Computed values

HSE06 predicts that monoclinic AgCdGaTe2Se (Cc) has a mean distance from Te to its 4 nearest neighbours of 2.748 Å and a mean distance from Se to its 4 nearest neighbours of 2.617 Å.

r2SCAN gives monoclinic Mg2Zn4Se4TeS (Cm) a mean distance from Te to its 4 nearest neighbours of 2.659 Å and a mean distance from S to its 4 nearest neighbours of 2.416 Å.